First-principles data

| crystal | symmetry | system | theory | remark | result |
|---|---|---|---|---|---|
| cubic Th3Y | Pm-3m | - | r²SCAN | - | volume 32.3 Å³ per atom |
| (001)-oriented cubic LuN surface | Fm-3m | film 11.7 angstroms in thickness | GGA-PBE | doubtful: it includes the strain energy of another functional's geometry | surface energy 1.15 J/m² |
| rhombohedral ordered In0.75Al0.25P0.5Sb0.5 | R3m | V_In^{0} (next to 1 P and 3 Sb), simulation box of 32 atoms | GGA-PBEsol | - | mean outward shift of the defect site's first shell of neighbours -0.521 Å; largest shift of a host atom 0.581 Å |
| monoclinic ordered TiSnS3.5Se0.5 | Cm | two-dimensional structure, 1-layer-thick film | PET-OMAD-S (machine-learned potential) | doubtful: it includes the strain energy of another functional's geometry | formation energy -0.80 eV per atom |
| alpha-Si3N4 | - | S_N (site 4 of 4), on 1 of 16 sublattice sites | SevenNet-l3i5+D3(BJ) (machine-learned potential) | - | substitution energy 2.54 eV |
| (11-20)-oriented trigonal NbTiCN surface | P3m1 | film 7.4 angstroms in thickness | vdW-DF-cx | - | work function 3.47 eV |
| RuCuBC | Amm2 | (010) surface, 3.5 Å film | r²SCAN | - | work function 4.75 eV |
| (100)-oriented tetragonal LiZr surface | P4/nmm | film 7.5 angstroms in thickness | GGA-PBEsol | - | surface energy 1.24 J/m² |